DFT results

According to PBE, the (010) surface of orthorhombic PtSi (space group Pnma) (9.1 Å film) has a surface energy of 1.41 J/m².